Q: What does DFT (r2SCAN) give for copper iron selenide (CuFeSe$_4$) (#14)?
A: The electron occupation of the 3d subshell per copper atom is 9.7, the Cu 3d-band center vs. E$_F$ (occupied states) is -2.42 eV, the electron occupation of the 3d subshell per iron atom is 6.4, the Fe 3d-band center vs. E$_F$ (occupied states) is -3.22 eV, the electron occupation of the 4p subshell per selenium atom is 4.4 and the Se 4p-band center vs. E$_F$ (occupied states) is -3.87 eV.

Q: What does hybrid DFT (HSE06) give for SrOs2F11 (I4/mcm)?
A: The calculated direct gap E$_g$^dir is 0.64 eV.

Q: What does r2SCAN+rVV10 give for barium palladium silver antimonide (Ba$_2$PdAgSb$_2$) (#187)?
A: The abs(C$_Q$) for Pd is 74.8 MHz, the highest nuclear quadrupole resonance frequency of palladium is 22.4 MHz, the main component V$_{zz}$ of the EFG tensor at Ag is 16.4 ×10²¹ V/m² and the η of the EFG at Ag is 0.00.

Task: estimate the DFT (r2SCAN) result for Zr2TiN3 (I4/mmm).
Answer: rigidity modulus 161 GPa, Young modulus 401 GPa, Poisson's ratio σ 0.24, D$_{calc}$ 6.65 g/cm3, bulk modulus B 261 GPa and A$_U$ 0.24

Task: estimate the DFT (r2SCAN) result for Ir$_3$Zn intermetallic (#139).
Answer: rigidity modulus 136 GPa, Young modulus 355 GPa, Poisson's ratio σ 0.30, D$_{calc}$ 19.1 g/cm3, bulk modulus B 301 GPa and A$_U$ 0.33

Q: What does DFT (r2SCAN) give for AgK$_2$AsO$_4$ (#82)?
A: The NN As–O separation is 1.70 Å, the NN Ag–O separation is 2.32 Å and the NN K–O separation is 2.60 Å.

Q: What does DFT (r2SCAN) give for Ca2(CN2)F2 (P-3m1)?
A: The m*$_{DOS}$ (electrons) is 0.70 m_0, the electron effective density of states (Nc) at 300 K is 1.5e+19 cm^-3, the CB1–CB2 separation is 1.35 eV, the effective mass (holes) is 6.6 m_0, the hole density-of-states effective mass is 13 m_0 and the effective density of states for holes at T = 300 K is 1.2e+21 cm^-3.

Q: What does DFT (r2SCAN) give for strontium silver arsenide (SrAg$_4$As$_2$) (#166)?
A: The interband contribution to ε$_2$ at 3 eV is 12 and the interband contribution to ε$_2$ at 5 eV is 7.9.

Q: What does DFT (r2SCAN) give for calcium nickel phosphide (Ca$_2$Ni$_7$P$_4$) (#31)?
A: The NN Ni–P separation is 2.13 Å and the NN Ca–P separation is 2.82 Å.

Task: estimate the GW (G0W0 from r2SCAN) result for AlSiTe$_3$ (#162).
Answer: calculated direct gap E$_g$^dir 2.13 eV, quasi-particle pole strength at the valence band top 0.77, quasiparticle renormalization factor Z at the CBM 0.79, calculated band gap with SOC 1.78 eV and calculated direct band gap with SOC 1.95 eV

Q: What does DFT (r2SCAN) give for Pt$_2$FeAl intermetallic (#59)?
A: The real part of the dielectric constant at a wavelength of 633 nm is -2.0 and the ε$_2$ at 633 nm is 24.

Task: estimate the r2SCAN+rVV10 result for Pt$_2$AuBi$_8$ intermetallic (#12).
Answer: interband contribution to ε$_2$ at 0.5 eV 142, interband contribution to ε$_2$ at 0.75 eV 89, interband contribution to ε$_2$ at 1 eV 63, interband contribution to ε$_2$ at 1.25 eV 48, interband contribution to ε$_2$ at 1.5 eV 39 and interband contribution to ε$_2$ at 2 eV 24

Task: estimate the r2SCAN+U result for zinc iron oxide (ZnFeO$_3$) (#2).
Answer: elastic stiffness C11 291 GPa, elastic stiffness C12 142 GPa, elastic stiffness C13 107 GPa, elastic stiffness C22 290 GPa, elastic stiffness C23 113 GPa and elastic stiffness C33 245 GPa

Task: estimate the r2SCAN+rVV10 result for potassium cerium thorium sulfide (K$_4$Ce$_3$ThS$_8$) (#166).
Answer: magnetization M 0.2 μB per atom

Task: estimate the DFT (r2SCAN) result for Mg$_2$Pd$_3$Ag intermetallic (#65).
Answer: average QTAIM atomic volume of Mg 5.6 Å^3, average QTAIM atomic volume of Pd 22.0 Å^3 and average QTAIM atomic volume of Ag 17.4 Å^3

Q: What does r2SCAN with spin–orbit coupling give for SrLaCuTeSe2 (Cmcm)?
A: The spin-orbit-induced spin splitting in the valence band is 0.00 meV, the linear-in-k valence-band spin-splitting parameter is 0.00 eV Å, the conduction band spin-splitting energy is 0.00 meV and the SOC-induced spin-splitting parameter α (conduction band) is 0.00 eV Å.

Q: What does DFT (r2SCAN) give for BYF (#123)?
A: The energy above the ground-state hull is 104 meV per atom, the cohesive energy per atom is 5.90 eV atom⁻¹ and the D$_{calc}$ is 4.23 g/cm3.
Measurements on BaY2F8 (monoclinic, C2/m) find a density of 4.97 g/cm³ (single crystal).

Task: estimate the DFT (r2SCAN) result for ytterbium tin niobium oxide (Yb$_2$SnNbO$_6$) (#12).
Answer: DOS at E$_F$ 1.06 per eV per atom

Task: estimate the DFT (r2SCAN) result for zirconium manganese arsenide (ZrMnAs) (#189).
Answer: ρλ along the worst axis 28.3 ×10⁻¹⁶ Ω m²

Task: estimate the DFT (r2SCAN) result for MgNi$_3$In$_2$ intermetallic (#65).
Answer: L* value 70, a* 2, b* coordinate in CIELAB colour space 7 and CIELAB chroma C* 7

Task: estimate the DFT (r2SCAN) result for Ba$_2$Pd$_4$Al$_3$ intermetallic (#64).
Answer: average QTAIM atomic volume of Ba 24.1 Å^3, average QTAIM atomic volume of Pd 25.8 Å^3 and average QTAIM atomic volume of Al 12.2 Å^3

Task: estimate the DFT (r2SCAN) result for Ag2InGa (R-3m).
Answer: spectral position of the reflectivity minimum 740 nm and minimum reflectance of the dip 77 %

Q: What does r2SCAN+rVV10 give for C$_{22}$H$_{30}$CdCl$_2$N$_{10}$O$_6$S$_2$ (#2)?
A: The energy above the ground-state hull is 299 meV per atom, the cohesive energy per atom is 4.51 eV atom⁻¹ and the D$_{calc}$ is 1.74 g/cm3.

Q: What does r2SCAN+rVV10 give for rubidium sodium gold arsenide (Rb$_3$NaAu$_2$As$_2$) (#6)?
A: The energy above the ground-state hull is 33 meV per atom, the cohesive energy per atom is 2.72 eV atom⁻¹, the D$_{calc}$ is 5.72 g/cm3 and the SOC-corrected formation energy is -0.540 eV atom⁻¹.